## single N-for-O substitution in an amorphous InGaZnO4 model obtained by cooling at 270 K ps⁻¹, 4-fold O site, pre-defect distances 1.83/1.99 Å to Ga and 2.21/2.45 Å to In
DFT (r2SCAN) results
remark: a learned potential made the glass; not checked against measurements, and a related check on crystals missed; a single hole may be bound too weakly; one site in one model; may include the glass's own relaxation
effective two-electron correlation energy (U_eff): 0.02 eV

## clean NiAl(110) surface, Ga atom (in Cl2Ga; bonded to 2 Cl, and to 2 Ni of the surface) of reacted GaCl3 (split into Cl2Ga (on Al and Ni) and Cl (on Al and Ni)), at a coverage of 1.08/nm²
r²SCAN ΔSCF on r²SCAN+rVV10 geometries results
remark: its lab check passed, but had no case like this; its calibration, in a metal, may not carry over; other products may be lower
Fermi-referenced Ga 2p3/2 XPS binding energy calibrated to a single measured peak: 1117.20 eV

## RhO(CH2CHCHCH2) adsorbed on the Rh(211) surface
r²SCAN+rVV10//rev-vdW-DF2 results
remark: the same calculation in rev-vdW-DF2 missed its lab check; the slab's lower magnetic state isn't used
formation energy taking Rh(s), CH4(g), H2O(g) and H2(g) as the reference states: 2.82 eV

## gaseous BBr2(CO), name: dibromo(carbonyl)boron
ωB97M-V//ωB97X-D3(BJ) results
remark: not checked against measurements
EA_ad: 1.76 eV

## bimolecular gas-phase insertion step SiH2 + GeH4 → GeH3SiH3
r²SCAN-D4//ωB97X-D3(BJ) results
enthalpy of reaction at 298 K: -263.6 kJ mol⁻¹

## amorphous Si3N4 with 4.3 NH2 and 4.3 NH per nm², tricarbonyl(2,3-dimethylbutadiene)ruthenium adsorbed on a full inhibitor layer of butanal (bound by butanal → C4H8O*; 0.9 per nm²), 1.16 nm² cell
r²SCAN+rVV10 results
remark: not checked against measurements; one patch of a glass that a learned potential made; the slab has a lower form
adsorption energy of the intact molecule, negative when bound: -0.79 eV

## amorphous-phase SiO2, reaction Si-O + CH3OH → Si-OCH3 + H-O of one molecule with one Si-O bond, for cleavage of one 1.64 Å bond selected for a low transition-state energy, where the attacked Si has 4 O neighbors and the departing O has 2 Si neighbors, with an Si–O–Si angle of 128°
PBE0-D3(BJ) on r²SCAN+rVV10 geometries results
remark: barely checked against measurements; a learned potential made the glass; probably about 0.2 eV too low, to judge by coupled cluster on molecules
energy of the transition state with respect to the separated reactants (free molecule and glass): 0.24 eV
activation energy relative to the molecule's lowest-energy state next to the bond: 0.50 eV

## thermal ALD of WSi2 on Si-terminated tetragonal WSi2(112) from WO2Cl2, then SiH3Cl, doses: 10 Pa for 2 s then 100 Pa for 10 s, with 5 s purges
a mean-field microkinetic model on RPBE//rev-vdW-DF2 (worse than guessing on published processes) results
remark: this model missed its lab check; some by-products' volatility is assumed; saturation is unsure, as dense layers rebuild the surface; no growth of WSi2, with solid SiO2 favoured; that may be false, as this functional puts deposition too far uphill; not yet steady
net areal density of Si atoms added per cycle at 100 °C: 0.00 atoms/nm²
net areal density of W atoms added per cycle at 100 °C: 0.0070 atoms/nm²
net areal density of Si atoms added per cycle at 300 °C: 0.013 atoms/nm²
net areal density of W atoms added per cycle at 300 °C: 0.0062 atoms/nm²
net areal density of Si atoms added per cycle at 400 °C: 0.051 atoms/nm²
net areal density of W atoms added per cycle at 400 °C: 0.025 atoms/nm²

## AlN(0001) surface terminated by NH2 on three quarters of the top Al and by NH3 on the remaining quarter, ethanol adsorbed, 1.00 nm² supercell
ωB97M-V//r²SCAN+rVV10 results
remark: not checked against measurements; the polar slab has an unscreened field
adsorption energy of the intact molecule, negative when bound: -0.46 eV

## cubic zinc selenide (ZnSe) (space group F-43m), Ga substituting for Zn at an intrinsic stacking fault (ISF) on (111), defect charge of +1
PBEsol on r²SCAN geometries results
remark: not checked against measurements
dopant segregation energy at the site closest to the fault plane, taken from the side of the polar fault with the lower dopant energy, negative values meaning segregation is favored: 0.003 eV
dopant segregation energy at the most favorable site near the fault, taken from the side of the polar fault with the lower dopant energy, negative values meaning segregation is favored: -0.002 eV

## regular Hf-O bond near the interface of orthorhombic Hf0.5Zr0.5O2(100) on amorphous SiO2, 0.2 Å into the orthorhombic Hf0.5Zr0.5O2 from interface 1, total charge 0, reaction: Hf-O + H2 → Hf-H + H-O
r²SCAN + transition-state theory with a kT/h prefactor results
remark: one path at one site in one model; not checked against measurements
log10(k_f/s⁻¹) with zero-point energy correction at 125 °C: -19.3
log10(k_f/s⁻¹) with zero-point energy correction at 400 °C: -5.9
log10 of the backward rate constant in s⁻¹, including ZPE correction, at 125 °C: -10.5
log10 of the backward rate constant in s⁻¹, including ZPE correction, at 400 °C: -0.7

## amorphous In-Ga-Zn oxide (In:Ga:Zn = 1:1:4), metal with a share of the trapped electrons at an O vacancy holding one H (charge -1; with two electrons trapped on metals)
LAK ΔSCF on r²SCAN geometries results
remark: not checked against measurements; a learned potential made the glass; without the cell's charged background, about 0.2 eV higher per unit of positive charge; most sites may ionize in a larger cell; some sites include a lasting rearrangement of the glass; most sites are probably less stable than at charge +1
mean Zn 2p core-level binding-energy shift over the 3 sites bonded to 2 O (relative to the Zn mean in the defect-free film): 0.12 eV
mean Zn 2p core-level binding-energy shift over the 6 sites bonded to 3 O (relative to the Zn mean in the defect-free film): -0.07 eV

## gaseous AgCp, name: (cyclopentadienyl)silver
ωB97M-V//ωB97X-D3(BJ) results
contribution of carbon 2p atomic orbitals to the molecular orbital that loses an electron on vertical ionization: 97 %
root-mean-square radius of the orbital emptied on vertical ionisation: 1.8 Å

## single Mo atom on suspended pristine single-layer h-BN, 2% biaxial tension applied, at the transition state for crossing the sheet
r²SCAN+rVV10 results
out-of-plane distance from the centre plane of the sheet: 0.64 Å
q_Bader(Mo): 1.02 e
Hirshfeld atomic spin moment, Mo: 0.07 μ_B
net magnetic moment (spin): 0 μ_B
shortest molybdenum–nitrogen distance: 1.94 Å
shortest molybdenum–boron distance: 1.98 Å

## H transfer from adsorbed cyclo[CH2CH2CH2CH2CH2] to the Si-terminated IrSi(011) surface (indexed with b < a < c) to form adsorbed cyclo[CH2CH2CH2CH2CH]
RPBE//rev-vdW-DF2 results
E_a,app (from the gas-phase reactant): 1.40 eV

## a single Pt adatom on Si(111), with one H on each top Si atom
r²SCAN+rVV10 results
remark: this method missed its lab check on metal adatoms; it lies within the top layers, so is no ordinary adatom
adatom adsorption energy E_ads (gas-phase atom as zero, negative if bound): -4.919 eV

## bare Cu(111), reaction RuO4 → RuO3* + O* at a full inhibitor layer of methanethiol (bound by MeSH → CH3S* + ½ H2; 6.1 per nm²), less one molecule per cell,, 1.48 nm² cell
r²SCAN+rVV10 results
remark: an unconfirmed saddle; the inhibitors move aside, over an unknown barrier
d(Ru–O) of the reacting pair at the TS: 2.12 Å
d(Ru–Cu) of the reacting pair at the TS: 2.64 Å
d(O–Cu) of the reacting pair at the TS: 2.02 Å

## amorphous InZnO_x (In/Zn = 5/1), H atom (of a hydroxyl; nearest O at 0.982 and 1.85 Å; its O has Zn at 2.06 Å (which has 4 O), In at 2.23 Å (6 O), In at 2.28 Å (5 O)) at interstitial H (charge +1; as a hydroxyl; nearest metals In at 2.4 Å, Zn at 2.5 Å, In at 2.6 Å, Zn at 2.9 Å and In at 3.2 Å)
HSE06 on r²SCAN geometries results
remark: such values missed their lab check, which had only other elements; a learned potential made the glass
²H quadrupole coupling constant C_Q: 0.249 MHz
EFG asymmetry parameter η: 0.06

## indium-doped SiGe (F-43m) with a dopant concentration of 7.3×10²⁰ atoms/cm³ (3.12% of the silicon replaced), ordered alloy, neutral dopants in a periodic supercell, undoped r2SCAN lattice parameters, without SOC
TASK on r²SCAN geometries results
remark: not checked against measurements
distance of the Fermi level below the top of the valence band when as many holes are added to the undoped host's rigid bands: 0.329 eV
N(E_F) of the undoped host with rigid bands at the same hole concentration: 3.6e+21 per eV per cm³

## pseudomorphic zinc on copper (100)
r²SCAN+rVV10 results
remark: this method missed its lab check on wetting
energy cost per film atom of growing monolayer 1 from strain-free bulk metal (negative when wetting is favoured): -0.37 eV
ΔE_f (ML 2) per atom vs. unstrained bulk metal: 0.04 eV
ΔE_f (ML 3) per atom vs. unstrained bulk metal: 0.10 eV
first-monolayer wetting energy per unit area relative to the bulk metal (negative = wetting): -0.93 J/m^2
E_b per atom at 1 ML vs. free atoms (positive = bound): 2.06 eV
energy of the substrate-capped first monolayer relative to the uncapped overlayer, per film atom: 0.22 eV

## lone Ta ad-atom on Ir(111), adsorbed without reacting with the surface
r²SCAN+rVV10 results
remark: this method missed its lab check
E_b = E_slab + E_atom − E_slab+atom: 8.33 eV

## a shorted capacitor of polar (Pca21) Hf0.5Zr0.5O2 (001) between Mo(110) electrodes, 8 cation planes thick, ordered alloy, bcc Mo strained to fit the film, abrupt single-domain model, polarization counted from cubic fluorite, with Y in place of all the outermost cations and 1/2 O removed for each outermost cation at its top interface, polarized toward the top interface, planes counted from the interface that the polarization points away from
r²SCAN+rVV10 results
remark: not checked against measurements
layer-averaged cation Bader charge (cation layer 1): 2.43 e
layer-averaged cation Bader charge (cation layer 2): 2.67 e
layer-averaged cation Bader charge (cation layer 3): 2.67 e
layer-averaged cation Bader charge (cation layer 4): 2.67 e
layer-averaged cation Bader charge (cation layer 5): 2.67 e
layer-averaged cation Bader charge (cation layer 6): 2.67 e

## zinc blende AlN with In on 25% of the cation sites, stress-free, one quasi-random Al36In12N48 cell
r²SCAN+rVV10 results
effective coordination number around Al: 4.0
average first-shell bond length of Al: 1.904 Å
effective coordination number around In: 4.0
average first-shell bond length of In: 2.124 Å
effective coordination number around N: 3.7
average first-shell bond length of N: 1.933 Å

## As + Ba system (two neutral atoms in free space), ΔE = E_pair − ΣE_atom, lowest electronic state identified
scalar-relativistic PBE0 results
remark: not checked against measurements
V(r = 1.3 Å): 68.49 eV
V(r = 1.4 Å): 46.34 eV
V(r = 1.5 Å): 31.08 eV
V(r = 1.6 Å): 20.62 eV
V(r = 1.8 Å): 8.489 eV
V(r = 2 Å): 2.558 eV

## gaseous OsO2F2, name: difluorodioxoosmium
binary-encounter-Bethe (BEB) theory on Hartree-Fock orbitals with an ωB97M-V threshold results
remark: not checked against measurements; Hartree-Fock's electronic state may differ from DFT's
Maxwell-averaged electron ionisation rate coefficient ⟨σv⟩ at T_e = 2 eV: 4.3e-17 m³/s
Maxwell-averaged electron ionisation rate coefficient ⟨σv⟩ at T_e = 3 eV: 4.8e-16 m³/s
Maxwell-averaged electron ionisation rate coefficient ⟨σv⟩ at T_e = 5 eV: 4.5e-15 m³/s
Maxwell-averaged electron ionisation rate coefficient ⟨σv⟩ at T_e = 10 eV: 3.4e-14 m³/s

## rutile TiO2 with 1 C for Ti in 8 formula units, stress-free, space group Cm, the ideal rutile cell's axes a ≤ b
DFT (LDA) results
remark: not checked against measurements
a-axis length: 4.568 Å
b-axis lattice constant: 4.621 Å
cell parameter along the c axis: 2.897 Å
volume per f.u.: 30.57 Å^3
maximum lattice angle deviation from 90°: 0.8 °

## In-Ga-Zn oxide (amorphous, 2:3:1 metal atomic ratio), O atom (neighbours Ga at 1.86 Å (which has 3 O), Zn at 1.89 Å (3 O), In at 2.11 Å (5 O); 2.09 Å from the defect) at an O vacancy holding one H (charge +1; as H on metal; the missing O was bonded to 2 In, 1 Ga and 1 Zn; nearest metals Ga at 1.8 Å, In at 2.1 Å, Zn at 2.5 Å, In at 2.5 Å and In at 3.6 Å)
DFT (r2SCAN) results
remark: not checked against measurements; a learned potential made the glass; without the cell's charged background, about 0.2 eV higher per unit of positive charge; with the core hole its sign may differ
O 1s XPS binding energy shift (initial-state approximation) referenced to the mean of all O sites in the defect-free film: 0.34 eV
change in the atom's initial-state O 1s binding energy on introducing the defect: 0.79 eV

## amorphous-phase ZrO2, reaction Zr-O + HCl → Zr-Cl + H-O of one molecule with one Zr-O bond, prior to adsorption, one representative bond of length 2.02 Å between the Zr to be attacked (bound to 7 O) and the leaving O (bound to 3 Zr, at 107° and 145° to the bond)
r²SCAN+rVV10 results
remark: a learned potential made the glass
atoms-in-molecules (AIM) charge on the Zr undergoing attack: 2.66 e
Bader effective charge of the departing O atom: -1.30 e

## substitutional Ga at the Mo site 4.6 Å below the Si-terminated (10-11) surface of hexagonal MoSi2
rev-vdW-DF2 results
remark: this method missed its lab check on pure metals
reaction energy of Ga-for-Mo substitution by GaH3 gas, with 3/2 H2(g) and solid Mo as by-products: 2.35 eV

## cyclo[C(CHCH)CCHCHCHCH]_ad + O_ad → cyclo[C(CHCH)CCCHCHCH]_ad + OH_ad on the (321) surface of Mo
harmonic transition-state theory on optB88-vdW//rev-vdW-DF2 results
remark: the same calculation in rev-vdW-DF2 missed its lab check on barriers
log10 of the site-normalized forward rate constant in s⁻¹ at unit coverages, 200 °C: 2.5
log10 of the site-normalized forward rate constant in s⁻¹ at unit coverages, 300 °C: 4.4
log10 of the site-normalized forward rate constant in s⁻¹ at unit coverages, 400 °C: 5.7
log10 k_b (s⁻¹ per site, unit coverages) at 300 °C: 2.4

## TiCl4 adsorbed on fluorinated α-Al2O3(0001), with 15.3 bridging F per nm², coverage 0.73 per nm², intact
RPBE-D3//r²SCAN+rVV10 results
remark: not checked against measurements
energy of adsorption, negative when adsorption is favorable: -0.37 eV

## cubic tantalum (Ta) (space group Im-3m), stretched equally in all directions within (110), thickness unconstrained
DFT (r2SCAN) results
minimum acoustic tensor eigenvalue ρv² under 4% biaxial strain: 26.3 GPa
minimum acoustic tensor eigenvalue ρv² under 6% biaxial strain: 20.5 GPa